Computed values

| Formula | Symmetry | System | Theory | Remark | Result |
|---|---|---|---|---|---|
| Ba2ScO4 | I4/mmm | - | DFT-HSE06 | - | density of states N(E) averaged over approximately E_F ± 0.2 eV 0.733 states/eV per atom |
| YMnSiN | - | (100) film, about 7 Å thick (on the ordered crystal's own axes), with Ni for the outermost Mn | DFT-r2SCAN | - | density of states N(E) averaged over approximately E_F ± 0.2 eV 0.316 states/eV per atom; spin polarization P close to the Fermi level -23.45 %; maximum local spin moment 2.208 μB |
| AgCu4 | C2/m | (001) surface, 4.1 Å film | r²SCAN+D3(BJ)-ATM | - | density of states N(E) averaged over approximately E_F ± 0.2 eV 0.285 states/eV per atom |
| MoRuGe | - | (11-20) film, about 8 Å thick (on the ordered crystal's own axes) | HSEsol | - | density of states N(E) averaged over approximately E_F ± 0.2 eV 0.670 states/eV per atom |
| ZrSnS₂Te₂ | Pm, monoclinic | free-standing 2D crystal, 1-layer slab | SOGGA | - | density of states N(E) averaged over approximately E_F ± 0.2 eV 0.248 states/eV per atom |
| Ru2CuAl3 | - | (010) film, about 12 Å thick ({110} on the underlying cubic axes) | DFT-HSE06 | - | density of states N(E) averaged over approximately E_F ± 0.2 eV 0.267 states/eV per atom |
| ZrTaC₂(010) | Pmmn, orthorhombic | d_slab = 6.8 Å | DFT-HSE06 | - | density of states N(E) averaged over approximately E_F ± 0.2 eV 0.203 states/eV per atom |
| Fe₅Pt₃PdNi(110) | P4mm, tetragonal | d_slab = 7.5 Å | DFT-HSE06 | - | density of states N(E) averaged over approximately E_F ± 0.2 eV 0.325 states/eV per atom; spin polarization P close to the Fermi level -23.04 %; maximum local spin moment 3.536 μB |
| NbRhSb | F4̄3m, cubic | - | DFT (LDA) | - | density of states N(E) averaged over approximately E_F ± 0.2 eV 1.452 states/eV per atom; mean Fermi speed 2.004 10⁵ m/s; maximum local spin moment 0.000 μB |
| Sc₂GaSn₃ | - | (001)-oriented film, thickness ≈ 8 Å, indices referred to the ordered cell | DFT-HSE06 | doubtful | density of states N(E) averaged over approximately E_F ± 0.2 eV 0.612 states/eV per atom |
| VW2Si6 | I4/mmm | (110) surface, 9.0 Å film | DFT-r2SCAN | - | density of states N(E) averaged over approximately E_F ± 0.2 eV 0.581 states/eV per atom |
| Ca₃MgIn(001) | Cmcm, orthorhombic | d_slab = 5.4 Å | DFT-PBEsol | - | density of states N(E) averaged over approximately E_F ± 0.2 eV 0.866 states/eV per atom |
| hcp Ti | - | - | DFT-r2SCAN | - | density of states N(E) averaged over approximately E_F ± 0.2 eV 0.934 states/eV per atom; mean Fermi speed 3.111 10⁵ m/s |
| Pd₃Cu₇(100) | C2/m, monoclinic | d_slab = 6.4 Å | DFT-r2SCAN | doubtful | density of states N(E) averaged over approximately E_F ± 0.2 eV 0.311 states/eV per atom |
| MgLa2Y | I-4m2 | (100) surface, 4.9 Å film | HISS | - | density of states N(E) averaged over approximately E_F ± 0.2 eV 1.038 states/eV per atom |
| eta-AuSn₄(001) | Ccce, orthorhombic | d_slab = 13.0 Å | optB88-vdW | doubtful | density of states N(E) averaged over approximately E_F ± 0.2 eV 0.451 states/eV per atom |